With HSE06, we obtain for In2Pd (I4/mcm) (-1.6% (100) biaxial strain) a lowest zone-centre optic mode frequency (negative when imaginary) of 73.98 cm⁻¹.

With r²SCAN, we obtain for CdRh2Al (Fm-3m) (on the lattice of CdRh2In) a lowest zone-centre optic mode frequency (negative when imaginary) of 139.2 cm⁻¹.

Calculations on Se4Si3 (Pbam) (under uniaxial strain of +1.6% in the [010] direction, other dimensions fixed) with PBEsol (remark: doubtful: a control may not isolate what it is meant to, or may not be quite as described) yield a lowest zone-centre optic mode frequency (negative when imaginary) of 43.48 cm⁻¹.

Calculations on BaNOY (P4/mmm) with MACE-MPA-0 (machine-learned potential) yield a lowest zone-centre optic mode frequency (negative when imaginary) of -286.0 cm⁻¹.

With AM05, we obtain for alpha-Ti (P63/mmc) (+1% uniaxial strain along [11-20]) a lowest zone-centre optic mode frequency (negative when imaginary) of 128.5 cm⁻¹.

Calculations on AuLiTe2 (P3m1) with PBEsol yield a lowest zone-centre optic mode frequency (negative when imaginary) of 35.52 cm⁻¹.

Calculations on Ag3CaSi2 (Cmmm) with HSE06 yield a lowest zone-centre optic mode frequency (negative when imaginary) of 51.08 cm⁻¹.

With PET-OMat-S (machine-learned potential), we obtain for Cu4S6SiSn (Cm) (-3.6% (001) biaxial strain) a lowest zone-centre optic mode frequency (negative when imaginary) of 61.01 cm⁻¹.

Calculations on rock-salt InN (under uniaxial strain of -3% in the [110] direction) with r²SCAN yield a lowest zone-centre optic mode frequency (negative when imaginary) of 224.3 cm⁻¹.

With r²SCAN, we obtain for Ta2Pb2CGe3 (Pmm2) a lowest zone-centre optic mode frequency (negative when imaginary) of -99.17 cm⁻¹.

Calculations on CuCd2GaSe4 (I-4) (-2.4% biaxial strain in the (110) plane) with PBEsol yield a lowest zone-centre optic mode frequency (negative when imaginary) of 41.93 cm⁻¹.

With PET-MAD-S 1.6 (machine-learned potential), we obtain for AsNaS2 (C2/c) a lowest zone-centre optic mode frequency (negative when imaginary) of 30.42 cm⁻¹.

Calculations on HfPt2Se4Te2 (P-3m1) (using the TiPt2Se4Te2 cell parameters) with rVV10 yield a lowest zone-centre optic mode frequency (negative when imaginary) of 27.09 cm⁻¹.

With PET-MAD-S 1.6 (machine-learned potential), we obtain for F6HfLiRb (P312) a lowest zone-centre optic mode frequency (negative when imaginary) of 64.75 cm⁻¹.

Calculations on AgMg3Zn2 (Amm2) with HSE06 yield a lowest zone-centre optic mode frequency (negative when imaginary) of 75.78 cm⁻¹.

With PBEsol, we obtain for Co2Ga2LaZr (P-3m1) a lowest zone-centre optic mode frequency (negative when imaginary) of 94.86 cm⁻¹.